DFT results

1. Tl3Na2Br5 [C2/m]: LAK (remark: doubtful: it includes the strain energy of another functional's geometry) enthalpy of formation -1.5 eV atom⁻¹
2. HfTi4NbN6 [P4/mmm]: GGA-PBEsol enthalpy of formation -1.8 eV atom⁻¹
3. AsTeS2 [P1]: rVV10 enthalpy of formation -0.1 eV atom⁻¹
4. AlB3P2As2 [P3m1]: HSE enthalpy of formation -0.1 eV atom⁻¹
5. Al2In2N3As [Pm]: PET-MAD-S 1.6 (machine-learned potential) enthalpy of formation -0.4 eV atom⁻¹
6. Cs2MnCl5Br [I4mm]: r²SCAN+rVV10 enthalpy of formation -1.8 eV atom⁻¹
7. NbCu3S3Se [R3m]: PET-MAD-S 1.6 (machine-learned potential) enthalpy of formation -0.7 eV atom⁻¹
8. InCu2BaS4 [I-42m]: PET-OMAD-S (machine-learned potential) enthalpy of formation -0.8 eV atom⁻¹
9. BaAg2SnS3Se [P1]: AM05 (remark: doubtful: it includes the strain energy of another functional's geometry) enthalpy of formation -0.7 eV atom⁻¹
10. CuK4P2S8 [P-1]: HSE enthalpy of formation -0.9 eV atom⁻¹
11. Ga4As2PSb [I-4]: r²SCAN enthalpy of formation -0.4 eV atom⁻¹
12. SnPt [Pnma]: HSE enthalpy of formation -0.7 eV atom⁻¹; vs observed: SnPt (NiAs type, P63/mmc): formation enthalpy = -117 kJ/mol (298 K)
13. cubic antiperovskite SnSr3O: SevenNet-0 (machine-learned potential) enthalpy of formation -1.5 eV atom⁻¹
14. AuRbS [Cmcm]: GGA-PBEsol enthalpy of formation -0.7 eV atom⁻¹
15. ordered LaCo2As0.5P1.5 [Amm2]: GGA-PBEsol enthalpy of formation -1.0 eV atom⁻¹
16. Pb2Pt2Pd [R-3m]: GGA-PBEsol enthalpy of formation -0.1 eV atom⁻¹
17. ordered PbGe0.25Sn0.75 [P-43m]: TM enthalpy of formation 0.3 eV atom⁻¹
18. Cu3Al [I4/mmm]: r²SCAN+rVV10 enthalpy of formation -0.2 eV atom⁻¹; vs observed: Cu3Al (phase not stated): formation enthalpy = -16.8 kcal/mol (298 K)
19. Pb3S2Se [P-3m1]: PET-OMAD-S (machine-learned potential) enthalpy of formation -0.5 eV atom⁻¹
20. CuCaSi2 [P6_3/mmc]: MACE-MPA-0 (machine-learned potential) enthalpy of formation -0.3 eV atom⁻¹
21. KNa2Cu3P2 [R-3m]: HSE enthalpy of formation -0.4 eV atom⁻¹
22. Pb2H2O2ClBr [P3m1]: SevenNet-0 (machine-learned potential) enthalpy of formation -1.2 eV atom⁻¹
23. Ga5N2P2As [R3m]: r²SCAN+SOC enthalpy of formation -0.3 eV atom⁻¹
24. WMoSi3C5 [R3m]: GGA-PBEsol enthalpy of formation 0.2 eV atom⁻¹